DFT results

C16H14IN3Te2 in P1 was studied in rVV10, where its enthalpy of formation equals 0.0 eV atom⁻¹.
Within vdW-DF-C09, Ba3Lu2Se6 in I4/mmm is found to have an enthalpy of formation of -2.0 eV atom⁻¹.
Within r²SCAN, ZrGaMg2 in I4/mmm is found to have an enthalpy of formation of -0.1 eV atom⁻¹.
Within MS0, SrAg2Sn3 in P6/mmm is found to have an enthalpy of formation of -0.3 eV atom⁻¹.